Simulation summary

Within r²SCAN+rVV10, DyRbS₂ (R3̄m) (at 300 K) is found to have a cubic anharmonicity of the forces at classical thermal amplitudes as a percentage of the harmonic term of 20, a 100 × τ_4ph⁻¹/τ_total⁻¹ for heat-carrying modes of 11 and a percentage of lattice thermal conductivity from wave-like tunnelling of 2.
SrBa₅Te₆ (C2/m) (at 600 K) was studied in r²SCAN+rVV10, where its cubic anharmonicity of the forces at classical thermal amplitudes as a percentage of the harmonic term equals 29 and its 100 × τ_4ph⁻¹/τ_total⁻¹ for heat-carrying modes equals 22.
VSbO₄ (P2₁/c) (at 600 K) was studied in r²SCAN, where its cubic anharmonicity of the forces at classical thermal amplitudes as a percentage of the harmonic term equals 19, its 100 × τ_4ph⁻¹/τ_total⁻¹ for heat-carrying modes equals 5 and its percentage of lattice thermal conductivity from wave-like tunnelling equals 4.
Ba5Ta4O15 (P-3m1) (at 600 K) was studied in r²SCAN, where its cubic anharmonicity of the forces at classical thermal amplitudes as a percentage of the harmonic term equals 21, its 100 × τ_4ph⁻¹/τ_total⁻¹ for heat-carrying modes equals 14 and its percentage of lattice thermal conductivity from wave-like tunnelling equals 32.
FeCaOSe (Pnma) (at 300 K) was studied in r²SCAN, where its cubic anharmonicity of the forces at classical thermal amplitudes as a percentage of the harmonic term equals 22, its 100 × τ_4ph⁻¹/τ_total⁻¹ for heat-carrying modes equals 9 and its percentage of lattice thermal conductivity from wave-like tunnelling equals 4.
sinhalite (AlMgBO₄) (at 300 K) was studied in r²SCAN, where its cubic anharmonicity of the forces at classical thermal amplitudes as a percentage of the harmonic term equals 11, its 100 × τ_4ph⁻¹/τ_total⁻¹ for heat-carrying modes equals 3 and its percentage of lattice thermal conductivity from wave-like tunnelling equals 3.
Within r²SCAN, Co2FeGa (Fm-3m) (at 600 K) is found to have a cubic anharmonicity of the forces at classical thermal amplitudes as a percentage of the harmonic term of 20, a 100 × τ_4ph⁻¹/τ_total⁻¹ for heat-carrying modes of 21 and a percentage of lattice thermal conductivity from wave-like tunnelling of 3.
Within r²SCAN, TiHfO₄ (P2₁2₁2) (at 300 K) is found to have a cubic anharmonicity of the forces at classical thermal amplitudes as a percentage of the harmonic term of 14, a 100 × τ_4ph⁻¹/τ_total⁻¹ for heat-carrying modes of 7 and a percentage of lattice thermal conductivity from wave-like tunnelling of 11.
Within r²SCAN+rVV10, InZnAsTe (R3m) (at 600 K) is found to have a cubic anharmonicity of the forces at classical thermal amplitudes as a percentage of the harmonic term of 28, a 100 × τ_4ph⁻¹/τ_total⁻¹ for heat-carrying modes of 25 and a percentage of lattice thermal conductivity from wave-like tunnelling of 2.
Within r²SCAN, ZnAl2SeS3 (P1) (at 300 K) is found to have a cubic anharmonicity of the forces at classical thermal amplitudes as a percentage of the harmonic term of 17, a 100 × τ_4ph⁻¹/τ_total⁻¹ for heat-carrying modes of 6 and a percentage of lattice thermal conductivity from wave-like tunnelling of 0.00.
Within r²SCAN, InBiSr₂O₆ (P2₁/c) (at 300 K) is found to have a cubic anharmonicity of the forces at classical thermal amplitudes as a percentage of the harmonic term of 17, a 100 × τ_4ph⁻¹/τ_total⁻¹ for heat-carrying modes of 10 and a percentage of lattice thermal conductivity from wave-like tunnelling of 13.
β-ZrSi (at 300 K) was studied in r²SCAN, where its cubic anharmonicity of the forces at classical thermal amplitudes as a percentage of the harmonic term equals 12, its 100 × τ_4ph⁻¹/τ_total⁻¹ for heat-carrying modes equals 2 and its percentage of lattice thermal conductivity from wave-like tunnelling equals 0.00.
Within r²SCAN, AgCaP (Pnma) (at 600 K) is found to have a cubic anharmonicity of the forces at classical thermal amplitudes as a percentage of the harmonic term of 28, a 100 × τ_4ph⁻¹/τ_total⁻¹ for heat-carrying modes of 25 and a percentage of lattice thermal conductivity from wave-like tunnelling of 24.
Within r²SCAN, Au₂V (Immm) (at 300 K) is found to have a cubic anharmonicity of the forces at classical thermal amplitudes as a percentage of the harmonic term of 20, a 100 × τ_4ph⁻¹/τ_total⁻¹ for heat-carrying modes of 15 and a percentage of lattice thermal conductivity from wave-like tunnelling of 0.00.
Hf₃Ba₄O₁₀ (I4/mmm) (at 600 K) was studied in r²SCAN, where its cubic anharmonicity of the forces at classical thermal amplitudes as a percentage of the harmonic term equals 21, its 100 × τ_4ph⁻¹/τ_total⁻¹ for heat-carrying modes equals 21 and its percentage of lattice thermal conductivity from wave-like tunnelling equals 26.
InScMn₂O₆ (R3) (at 300 K) was studied in r²SCAN+U, where its cubic anharmonicity of the forces at classical thermal amplitudes as a percentage of the harmonic term equals 16, its 100 × τ_4ph⁻¹/τ_total⁻¹ for heat-carrying modes equals 3 and its percentage of lattice thermal conductivity from wave-like tunnelling equals 3.